According to r²SCAN+rVV10, orthorhombic Pd3CuO4 [Pmna] (temperature: 300) has a four-phonon scattering fraction for heat-carrying modes at 300 K from the Boltzmann transport equation with r2SCAN of 9.5 % and a phonon mean free path at 50% cumulative lattice thermal conductivity at 300 K (BTE, r2SCAN) of 163.7 nm.